With r2SCAN meta-GGA, we obtain for EuSc2Se4 in Pnma, no. 62 an E_f of -2.10 eV per atom.
Calculations on Tl2VHCl6 in P2_1/c, no. 14 with HSE06 hybrid DFT yield a theoretical minimum direct energy gap of 2.57 eV and a theoretical band gap with SOC of 2.51 eV.
Calculations on Ac2NiMnO6 in C2/m, no. 12 with r2SCAN+U yield an electron m* (∥ b) of 0.76 m0, an electron mass 2° off the c-axis of 0.78 m0 and an electron effective mass at 2° from the normal to the bc plane of 0.87 m0.
Calculations on SrGdF5 in C2/c with r2SCAN meta-GGA yield a mean atomic volume of 14.0 A^3/atom.
With HSE06 hybrid DFT, we obtain for KRuCl4 in P-1, no. 2 a maximum magnitude of the atomic-sphere moment μ(Ru) of 0.74 μB.
With r2SCAN meta-GGA, we obtain for Pt2CuAg in R-3m a 450 nm reflectance of 57 %, a 550 nm reflectance of 61 %, a 633 nm reflectance of 65 % and a 650 nm reflectance of 66 %.
With r2SCAN meta-GGA, we obtain for HfVGe in I4/mmm, no. 139 a distance between the nearest vanadium and germanium atoms of 2.63 Å and a distance between the nearest hafnium and germanium atoms of 2.72 Å.
Calculations on PdAu2Sn2Sb2 in C2/m, no. 12 with r2SCAN meta-GGA yield a resistivity–mean free path product along the worst axis of 19.0 ×10⁻¹⁶ Ω m².
Calculations on Sc3RhIn2GaGe2 in Amm2, no. 38 with r2SCAN meta-GGA yield a Ge quadrupolar coupling constant C_Q (absolute value) of 37.1 MHz and a highest NQR transition frequency for Ge of 6.17 MHz.
Calculations on Sr2CaIrO6 in I4/m, no. 87 with r2SCAN meta-GGA yield a distance to the convex hull of 13 meV/atom, a cohesive energy E_c of 5.34 eV per atom, a calculated density of 6.09 g/cm³ and a formation energy with SOC of -2.362 eV per atom.
With r2SCAN meta-GGA, we obtain for Mg6AuSn in P4/mmm, no. 123 (remark: metallic, and in good metals electrons carry most of the heat) a K/G of 2.04, a speed of sound (longitudinal) of 4.40 km s⁻¹, a S-wave velocity V_S of 2.40 km s⁻¹, a Debye-averaged speed of sound of 2.67 km s⁻¹, a characteristic Debye temperature Θ of 291 K and a minimum phonon thermal conductivity of 0.68 W/mK.
Calculations on SrPtIn in P-62m, no. 189 with r2SCAN meta-GGA yield an electron occupation of the 5d subshell per platinum atom of 9.3, an occupied Pt 5d band center relative to the Fermi level of -2.94 eV, an electron occupation of the 5s subshell per indium atom of 1.4, an occupied In 5s band center relative to the Fermi level of -5.43 eV, an electron occupation of the 5p subshell per indium atom of 2.3 and an occupied In 5p band center relative to the Fermi level of -2.60 eV.
With r2SCAN meta-GGA, we obtain for Ba2Zn4Ga3Sn in P-4m2, no. 115 a real relative permittivity (n² − k²) at 633 nm of -0.34 and an Im(ε) at 633 nm of 18.
With r2SCAN meta-GGA, we obtain for Ca3Cu4Sn4 in C2/m, no. 12 an interband imaginary permittivity ε″ at 3 eV of 9.4 and an interband imaginary permittivity ε″ at 5 eV of 6.1.
With r2SCAN + SOC, we obtain for RbLaSiSe4 in P21/m a spin splitting of the valence band of 0.00 meV, a coefficient α of the SOC-induced valence-band spin splitting of 0.00 eV Å, a SOC-induced conduction-band spin splitting of 0.00 meV and a spin-splitting strength α in the conduction band of 0.00 eV Å.
Calculations on KCrAlH6 in P-6m2, no. 187 with r2SCAN meta-GGA yield a largest local spin moment inside an integration sphere of 1.40 μB.